DFT results

intermetallic La2YSc(11-20) surface in R3m, #160, thickness t = 7.0 Å / DFT-r2SCAN / surface energy σ: 0.9 J/m2
intermetallic Rh2PdZn9 in P4/mmm, #123, Vac(Zn)^{×} (site 4 of 4), supercell of 48 atoms / DFT-PBEsol / electronic DOS in a window of about ±0.4 eV centered on the Fermi energy: 0.402 states/eV per atom